Calculated properties

At the ωB97M-V with measured sublimation enthalpies level, the reaction 2 MoOF4(g) + 3/2 SiH4(g) → Mo(s) + MoO2F2(g) + 3/2 SiF4(g) + 3 H2(g) (remark: this method missed its lab check) shows a reaction enthalpy at 298 K of -7.80 eV.